Calculated properties

Na (space group P6₃/mmc, no. 194) by MS2 (remark: doubtful: it includes the strain energy of another functional's geometry) => energy relative to the bcc structure -0.59 meV/atom